First-principles data

cubic Zn4SeS3 (space group #215), temperature: 300, mass of: Se, mass: 32.1 by Boltzmann equation in the hybrid HSE06, with Se's mass set to 32.1 -> proportion of lattice thermal conductivity due to interband phonon tunnelling at 300 K (Boltzmann transport, HSE06, modified mass for one element) 1.04 %, HSE06-BTE ratio of four-phonon to total scattering for heat-conducting modes at T = 300 K, with the mass of one atomic species altered 18.5 %, phonon mean free path at 50% cumulative lattice thermal conductivity at 300 K (BTE, HSE06, one element's mass changed) 302.8 nm, a-axis lattice thermal conductivity at 300 K (BTE, HSE06, atomic mass of one element modified) 30.17 W m-1 K-1, κph,b (300 K, HSE06 BTE, modified mass for one atomic species) 30.17 W m-1 K-1, lattice thermal conductivity along the c axis at 300 K (BTE, HSE06) with the atomic mass of one element altered 30.17 W m-1 K-1
delafossite GaCuO2, temperature: 300, mass of: Ga, mass: 27.0 by Boltzmann equation in the hybrid HSE06, with Ga's mass set to 27 -> proportion of lattice thermal conductivity due to interband phonon tunnelling at 300 K (Boltzmann transport, HSE06, modified mass for one element) 1.00 %, HSE06-BTE ratio of four-phonon to total scattering for heat-conducting modes at T = 300 K, with the mass of one atomic species altered 9.0 %, phonon mean free path at 50% cumulative lattice thermal conductivity at 300 K (BTE, HSE06, one element's mass changed) 72.9 nm, a-axis lattice thermal conductivity at 300 K (BTE, HSE06, atomic mass of one element modified) 31.69 W m-1 K-1, κph,b (300 K, HSE06 BTE, modified mass for one atomic species) 31.69 W m-1 K-1, lattice thermal conductivity along the c axis at 300 K (BTE, HSE06) with the atomic mass of one element altered 52.68 W m-1 K-1
cubic Co2BeO4 (space group #227), temperature: 300, mass of: Be, mass: 24.3 by Boltzmann equation in the hybrid HSE06, with Be's mass set to 24.3 -> proportion of lattice thermal conductivity due to interband phonon tunnelling at 300 K (Boltzmann transport, HSE06, modified mass for one element) 0.84 %, HSE06-BTE ratio of four-phonon to total scattering for heat-conducting modes at T = 300 K, with the mass of one atomic species altered 2.1 %, phonon mean free path at 50% cumulative lattice thermal conductivity at 300 K (BTE, HSE06, one element's mass changed) 155.4 nm, a-axis lattice thermal conductivity at 300 K (BTE, HSE06, atomic mass of one element modified) 64.23 W m-1 K-1, κph,b (300 K, HSE06 BTE, modified mass for one atomic species) 64.23 W m-1 K-1, lattice thermal conductivity along the c axis at 300 K (BTE, HSE06) with the atomic mass of one element altered 64.23 W m-1 K-1
rock-salt LuN, temperature: 300, mass of: N, mass: 6.0 by Boltzmann equation in the hybrid HSE06, with N's mass set to 6 -> proportion of lattice thermal conductivity due to interband phonon tunnelling at 300 K (Boltzmann transport, HSE06, modified mass for one element) 0.44 %, HSE06-BTE ratio of four-phonon to total scattering for heat-conducting modes at T = 300 K, with the mass of one atomic species altered 13.3 %, phonon mean free path at 50% cumulative lattice thermal conductivity at 300 K (BTE, HSE06, one element's mass changed) 54.3 nm, a-axis lattice thermal conductivity at 300 K (BTE, HSE06, atomic mass of one element modified) 35.07 W m-1 K-1, κph,b (300 K, HSE06 BTE, modified mass for one atomic species) 35.07 W m-1 K-1, lattice thermal conductivity along the c axis at 300 K (BTE, HSE06) with the atomic mass of one element altered 35.07 W m-1 K-1
rhombohedral Au3SbS3 (space group #161), temperature: 300, mass of: Au, mass: 108.0 by Boltzmann equation in the hybrid HSE06, with Au's mass set to 108 -> proportion of lattice thermal conductivity due to interband phonon tunnelling at 300 K (Boltzmann transport, HSE06, modified mass for one element) 6.00 %, HSE06-BTE ratio of four-phonon to total scattering for heat-conducting modes at T = 300 K, with the mass of one atomic species altered 21.0 %, phonon mean free path at 50% cumulative lattice thermal conductivity at 300 K (BTE, HSE06, one element's mass changed) 15.0 nm, a-axis lattice thermal conductivity at 300 K (BTE, HSE06, atomic mass of one element modified) 1.40 W m-1 K-1, κph,b (300 K, HSE06 BTE, modified mass for one atomic species) 1.40 W m-1 K-1, lattice thermal conductivity along the c axis at 300 K (BTE, HSE06) with the atomic mass of one element altered 1.95 W m-1 K-1
MgZnSn3O8 (space group P63mc), temperature: 300, mass of: Zn, mass: 24.3 by Boltzmann equation in the hybrid HSE06, with Zn's mass set to 24.3 -> proportion of lattice thermal conductivity due to interband phonon tunnelling at 300 K (Boltzmann transport, HSE06, modified mass for one element) 3.08 %, HSE06-BTE ratio of four-phonon to total scattering for heat-conducting modes at T = 300 K, with the mass of one atomic species altered 3.0 %, phonon mean free path at 50% cumulative lattice thermal conductivity at 300 K (BTE, HSE06, one element's mass changed) 88.7 nm, a-axis lattice thermal conductivity at 300 K (BTE, HSE06, atomic mass of one element modified) 15.80 W m-1 K-1, κph,b (300 K, HSE06 BTE, modified mass for one atomic species) 15.80 W m-1 K-1, lattice thermal conductivity along the c axis at 300 K (BTE, HSE06) with the atomic mass of one element altered 7.97 W m-1 K-1
LiZnP (space group F-43m), temperature: 300, mass of: Li, mass: 1.0 by Boltzmann equation in the hybrid HSE06, with Li's mass set to 1 -> proportion of lattice thermal conductivity due to interband phonon tunnelling at 300 K (Boltzmann transport, HSE06, modified mass for one element) 1.00 %, HSE06-BTE ratio of four-phonon to total scattering for heat-conducting modes at T = 300 K, with the mass of one atomic species altered 10.0 %, phonon mean free path at 50% cumulative lattice thermal conductivity at 300 K (BTE, HSE06, one element's mass changed) 143.7 nm, a-axis lattice thermal conductivity at 300 K (BTE, HSE06, atomic mass of one element modified) 13.12 W m-1 K-1, κph,b (300 K, HSE06 BTE, modified mass for one atomic species) 13.12 W m-1 K-1, lattice thermal conductivity along the c axis at 300 K (BTE, HSE06) with the atomic mass of one element altered 13.12 W m-1 K-1
tetragonal BeSiN2 (space group #115), temperature: 300, mass of: Be, mass: 28.1 by Boltzmann equation in the hybrid HSE06, with Be's mass set to 28.1 -> proportion of lattice thermal conductivity due to interband phonon tunnelling at 300 K (Boltzmann transport, HSE06, modified mass for one element) 0.07 %, HSE06-BTE ratio of four-phonon to total scattering for heat-conducting modes at T = 300 K, with the mass of one atomic species altered 1.9 %, phonon mean free path at 50% cumulative lattice thermal conductivity at 300 K (BTE, HSE06, one element's mass changed) 142.3 nm, a-axis lattice thermal conductivity at 300 K (BTE, HSE06, atomic mass of one element modified) 150.97 W m-1 K-1, κph,b (300 K, HSE06 BTE, modified mass for one atomic species) 150.97 W m-1 K-1, lattice thermal conductivity along the c axis at 300 K (BTE, HSE06) with the atomic mass of one element altered 103.58 W m-1 K-1
delafossite ScCuO2 (space group #166), temperature: 300, mass of: Cu, mass: 23.0 by Boltzmann equation in the hybrid HSE06, with Cu's mass set to 23 -> proportion of lattice thermal conductivity due to interband phonon tunnelling at 300 K (Boltzmann transport, HSE06, modified mass for one element) 0.43 %, HSE06-BTE ratio of four-phonon to total scattering for heat-conducting modes at T = 300 K, with the mass of one atomic species altered 9.7 %, phonon mean free path at 50% cumulative lattice thermal conductivity at 300 K (BTE, HSE06, one element's mass changed) 151.9 nm, a-axis lattice thermal conductivity at 300 K (BTE, HSE06, atomic mass of one element modified) 28.83 W m-1 K-1, κph,b (300 K, HSE06 BTE, modified mass for one atomic species) 28.83 W m-1 K-1, lattice thermal conductivity along the c axis at 300 K (BTE, HSE06) with the atomic mass of one element altered 51.30 W m-1 K-1